Calculated properties

Crystal & Case & Theory & Remark & Energy change on moving the solute from a substitutional site in bulk Rh to its most stable site on either fracture surface [eV] \\
\hline
W solute atom at the Σ3 (111) symmetric tilt grain boundary about [1-10] in fcc Rh & one impurity atom per 0.75 nm² & r2SCAN meta-GGA & not checked against measurements; the host has moments that may be an artifact & -0.36 \\